Calculated properties

Within r2SCAN-L, Ru substituting for Co (next to 1 Cu, 1 In and 6 Sb) in In3Cu2Co2Sb3 (space group P3m1) (1 in 6) (remark: doubtful: it includes the strain energy of another functional's geometry) is found to have a substitution energy of -0.23 eV.

Within PET-OMat-S (machine-learned potential), ErLiS2 (space group R-3m, No. 166) is found to have a mean atomic volume of 20.0 A^3/atom.

Within GGA-PBEsol, CoHf6Pd2 (space group Amm2, No. 38) is found to have a bulk modulus B_0 of 137 GPa.

Within r2SCAN+rVV10, copper incorporated on the magnesium sublattice (CuMg) in Ca2MgO3 (space group P-3m1, No. 164) (sublattice concentration 1/4) is found to have a substitution energy of 4.97 eV.

The (010) surface of CCrMoSi2Y2 (space group Cm, No. 8) (d_slab = 7.4 Å) was studied in PET-OMat-S (machine-learned potential), where its surface energy γ equals 1.94 J m⁻².

TaW7 (space group Pm-3, No. 200) was studied in r²SCAN (remark: doubtful), where its DOS within ~0.4 eV of E_F equals 0.465 states/eV per atom.

Within r²SCAN, Al2CoHf3Zr3 (space group P-62m, No. 189) is found to have a ΔH_f of -0.32 eV atom⁻¹.

Within HSEsol, silicon incorporated on the germanium sublattice (SiGe) in CCr3Ge (space group Cmcm, No. 63) (sublattice concentration 1/6) (remark: doubtful) is found to have a M_tot per cell of 24.15 Bohr magnetons.

Hf5Si4Ti (space group P4/m, No. 83) was studied in r²SCAN, where its mean atomic volume equals 17.5 A^3/atom.

Within r2SCAN+rVV10, nickel incorporated on the silicon sublattice (NiSi) in 1T-SiTe2 (sublattice concentration 1/9) (remark: doubtful) is found to have a DOS within ~0.4 eV of E_F of 0.331 states/eV per atom.

Within r²SCAN, CdMg3O6Zn2 (space group Cm, No. 8) is found to have a mean Zn–neighbor distance (4 nearest neighbors) of 1.992 Å and a mean Mg–neighbor distance (4 nearest neighbors) of 1.979 Å.

A neutral oxygen interstitial (O_i) in CuO4S (space group P-42c, No. 112) (24-atom simulation cell) was studied in HSE12, where its M_tot per cell equals 4 Bohr magnetons and its max. atomic spin moment m_s equals 0.809 Bohr magnetons.

AlBaPd2 (space group R-3m, No. 166) was studied in HSE, where its DOS within ~0.4 eV of E_F equals 0.398 states/eV per atom.

Neutral interstitial helium (He_i) in Ba2CuSn4Zn3 (space group P-4m2, No. 115) (vs. pure elements, 30 atoms/cell) was studied in GGA-PBEsol, where its energy of formation equals 1.27 eV.

Zinc incorporated on the copper sublattice (ZnCu) in Cu2GeHgS2Te2 (space group Fmm2, No. 42) (sublattice concentration 1/8) was studied in r²SCAN, where its DOS within ~0.4 eV of E_F equals 0.147 states/eV per atom.

Within GGA-PBEsol, the (11-20) surface of Hf2N3Y (space group P-3m1, No. 164) (d_slab = 4.9 Å) is found to have a DOS within ~0.2 eV of E_F of 0.656 states/eV per atom.

Bismuth incorporated on the tellurium sublattice (BiTe) (site 2 of 4) in a sheet of MoTaTe4 (sublattice concentration 1/24) was studied in GGA-PBEsol (remark: doubtful), where its work function φ equals 4.72 eV.

The (110) surface of RbKCdO2 (space group I4mm) (11.3 Å film) was studied in r²SCAN, where its calculated bandgap equals 2.04 eV.

Within r²SCAN, AsLi6PS2Se6 (space group Cm, No. 8) is found to have a m_e* of 1.10 m_0.

Within GGA-PBEsol, N substituting for O (site 2 of 2) in LiRuO3 (space group C2/m) (5.56% N) (remark: doubtful: the result may have an error that comes from the set-up or the analysis) is found to have a doped-site bond distance d_avg, averaged over the 4 nearest neighbours of 2.070 Å.

Within PET-OMat-S (machine-learned potential), a neutral Nb vacancy in 2H-NbTe2 (space group P63/mmc) (24-atom cell, Te-rich) (remark: doubtful: it includes the strain energy of another functional's geometry) is found to have an energy of formation of 1.17 eV.

Within BEEF-vdW, boron incorporated on the sulfur sublattice (BS) (site 3 of 3) in GeS5Sc6 (space group C2/m, No. 12) (sublattice concentration 1/20) (remark: doubtful: it includes the strain energy of another functional's geometry) is found to have a substitution energy of 2.33 eV.

The (001) surface of TiNiP (space group Pnma) (13.7 Å film) was studied in GGA-PBEsol, where its work function φ equals 3.84 eV.

Niobium incorporated on the tungsten sublattice (NbW) (site 2 of 3) in MoSe3Te5W3 (space group Cm, No. 8) (sublattice concentration 1/6) was studied in HSE, where its calculated largest E_g near the Fermi energy equals 0.760 eV and its calculated HOMO-LUMO energy gap ΔE_HL equals 0.000 eV.